DFT results

| Formula | Space group | Case | Functional | Remark | Substitutional energy [eV] |
|---|---|---|---|---|---|
| cubic barium stannate | - | tin-site copper (CuSn), substitution level 1/7 | PET-OMat-S (machine-learned potential) | - | 5.51 |
| Al$_{3}$PAs$_{2}$ | Pm, #6 | phosphorus-site antimony (SbP) (site 1 of 2), substitution level 1/8 | r²SCAN | - | 1.24 |
| Ta$_{3}$B$_{2}$ (tantalum boride) | P4/mbm, #127 | boron-site sulfur (SB), substitution level 1/12 | r²SCAN+SOC | doubtful: it includes the strain energy of another functional's geometry | 0.76 |
| WSi$_{5}$C$_{6}$ | P2, #3 | carbon-site phosphorus (PC) (next to 3 Si and 1 W), substitution level 1/12 | r²SCAN | - | 0.94 |
| Mg2ZrFeRh4 | P4/mmm | In substituting for Mg (site 2 of 2), 1 in 8 | MACE-MPA-0 (machine-learned potential) | - | 0.17 |
| C15 TiCo$_{2}$ | - | cobalt-site niobium (NbCo), substitution level 1/16 | LDA | doubtful: it includes the strain energy of another functional's geometry | 0.92 |
| SrRu$_{2}$GeP | I4mm, #107 | ruthenium-site palladium (PdRu), substitution level 1/10 | SevenNet-l3i5 (machine-learned potential) | - | -0.31 |
| NiO (nickel oxide) | R$\bar{3}$m, #166 | nickel-site rhodium (RhNi), substitution level 1/14 | r²SCAN | doubtful: it includes the strain energy of another functional's geometry | 2.88 |
| A15 Nb$_{3}$Au | - | niobium-site tungsten (WNb), substitution level 1/24 | HSE06 | doubtful: the cells may differ in a second way, such as a distortion that only some of them made, so their differences needn't come from the stated change | 0.70 |
| gadolinium titanate pyrochlore | - | gadolinium-site hafnium (HfGd), substitution level 1/8 | HSE06 | doubtful: it includes the strain energy of another functional's geometry | 1.43 |
| BaIn$_{2}$O$_{4}$ (barium indium oxide) | I4$_{1}$/amd, #141 | oxygen-site nitrogen (NO), substitution level 1/16 | r²SCAN | - | 4.73 |
| Mo2V2Se7Te | Cm | Cr substituting for V (next to 4 Se and 2 Te), 1 in 4 | r²SCAN+rVV10 | doubtful: it includes the strain energy of another functional's geometry | 0.98 |
| ScRhTe (scandium rhodium telluride) | F$\bar{4}$3m, #216 | rhodium-site iridium (IrRh), substitution level 1/8 | PET-OMat-S+D3(BJ) (machine-learned potential) | - | 0.51 |
| Rb3FeO3 | C2/m | N substituting for O (5-fold site), 1 in 12 | r²SCAN | - | 3.97 |
| Ag$_{2}$CdSiS$_{4}$ | Pmn2$_{1}$, #31 | silicon-site antimony (SbSi), substitution level 1/4 | r²SCAN | - | 2.65 |
| La$_{3}$Al$_{4}$Si$_{6}$ (lanthanum aluminum silicide) | P$\bar{3}$m1, #164 | lanthanum-site barium (BaLa) (6-fold site), substitution level 1/12 | PBEsol | - | 0.84 |